DFT results

[rev-vdW-DF2] VS2 (P-3m1): frequency of the lowest Γ-point optical mode (negative values denote imaginary frequencies) = 249.0 cm-1
[PBEsol] wurtzite cadmium telluride (P6_3mc): frequency of the lowest Γ-point optical mode (negative values denote imaginary frequencies) = 26.86 cm-1
[PBE] wurtzite gallium antimonide (P6_3mc): frequency of the lowest Γ-point optical mode (negative values denote imaginary frequencies) = 38.08 cm-1
[rigid-ion Morse (force field)] Ca2ZrSnO6 (P4/mmm): frequency of the lowest Γ-point optical mode (negative values denote imaginary frequencies) = -75.48 cm-1
[PET-OMat-S (machine-learned potential)] TiCoBi (F-43m): frequency of the lowest Γ-point optical mode (negative values denote imaginary frequencies) = 200.9 cm-1
[PBEsol] CV2 (P-3m1): frequency of the lowest Γ-point optical mode (negative values denote imaginary frequencies) = 226.0 cm-1
[MS2] rutile stannic oxide: frequency of the lowest Γ-point optical mode (negative values denote imaginary frequencies) = 110.3 cm-1
[MACE-MPA-0 (machine-learned potential)] ordered Pt2Si0.5Ge0.5 (P-6m2): frequency of the lowest Γ-point optical mode (negative values denote imaginary frequencies) = -161.5 cm-1